- D022 VAl₃ (I4/mmm): HISS density of states within about 0.2 eV of the Fermi energy 0.134 states/eV per atom
- Mn3CoPtNi (P4mm): DFT-PBEsol (remark: doubtful) density of states within about 0.2 eV of the Fermi energy 0.679 states/eV per atom
- CaIrAl4Si2 (P4/mmm), +1.2% shear strain between [100] and [001]: optB88-vdW density of states within about 0.2 eV of the Fermi energy 0.205 states/eV per atom, total energy per atom referenced to zero strain 0.419 meV atom⁻¹, tangential stress 0.609 GPa
- PtNi₃Ge₂ (P6̄m2): vdW-DF density of states within about 0.2 eV of the Fermi energy 0.628 states/eV per atom